[HSE06] AlBe3PSe3 [Pmc21]: calculated band gap = 3.51 eV
[HSE06] BaO5PdSm2 [P4/mbm] (remark: 4f levels left out): calculated band gap = 4.03 eV